Computed values

Sr2AgInAsPH2 in Pmna (ion: H, by: vacancy, directions: 1) was studied in a learned potential (on structures that it relaxed and DFT didn't), where its ML-potential V_H hopping barrier E_mig for the easiest percolating pathway equals 0.69 eV.